Co3La4O9(001) surface [Pnma, no. 62] / DFT-r2SCAN / specific surface energy 1.0 J/m2
ReWTi [I4mm, no. 107] / r2SCAN+rVV10 / Wulff-shape surface energy Σγ_hkl A_hkl/ΣA_hkl 3.71 J/m2 / Wulff shape flatness 1.02 / elongation of the Wulff shape 1 / sphericity of the equilibrium crystal shape 0.97 / E_form (5 nm NP) 0.114 eV atom⁻¹
WZn8Te7O32 [C2, no. 5] / r2SCANh / formation energy from the elements -1.4 eV atom⁻¹
Ga15MoGe4Sb8Te4 [P1, no. 1] / r2SCAN+rVV10 / formation energy from the elements -0.1 eV atom⁻¹
Nb2TaC3 [C2/m, no. 12] / r2SCAN, for its lowest face / surface energy γ 1.61 J/m2 / work function Φ 3.61 eV
Zr27CrTe26 [Amm2, no. 38] / DFT-r2SCAN / D_calc 7.41 g/cm^3 / formation energy ΔE_cp relative to the most competing phases 61 meV per atom / cohesive energy 4.95 eV atom⁻¹ / N(E_F) 0.15 per eV per atom
Ga6Mn5 [C2/m, no. 12] / DFT-r2SCAN / formation energy from the elements -0.2 eV atom⁻¹
IrLa2Ge2 [C2/m, no. 12] / DFT-r2SCAN / D_calc 8.40 g/cm^3 / formation energy ΔE_cp relative to the most competing phases 0 meV per atom / cohesive energy 5.50 eV atom⁻¹ / N(E_F) 0.65 per eV per atom
Au7SrBa12(11-20) surface [R-3, no. 148] / DFT-r2SCAN / specific surface energy 0.4 J/m2
CuZrMg2 [P4/mmm, no. 123] / DFT-r2SCAN / formation energy from the elements 0.0 eV atom⁻¹
yavapaiite-type BaZrP2O8(11-2) surface / r2SCAN+rVV10 / electron affinity (semilocal DFT) 2.93 eV / IE (semilocal DFT) 7.93 eV
Al2Cu2TeSe3(20-1) surface [C2, no. 5] / r2SCAN+rVV10 / specific surface energy 0.6 J/m2
MoScN2 [P63/mmc, no. 194] / DFT-r2SCAN / formation energy from the elements -1.2 eV atom⁻¹
CuTi2Sb3 [P-4m2, no. 115] / r2SCAN+rVV10 / D_calc 7.44 g/cm^3 / formation energy ΔE_cp relative to the most competing phases 69 meV per atom / cohesive energy 4.07 eV atom⁻¹ / N(E_F) 0.60 per eV per atom
B2 ZnRh(210) surface / DFT-r2SCAN / specific surface energy 2.1 J/m2
Ti2TaSi2 [P4/mbm], temperature: 1500, phases: crystal / DFT-r2SCAN / V_cryst (AIMD, 1500 K) 15.82 Å^3/atom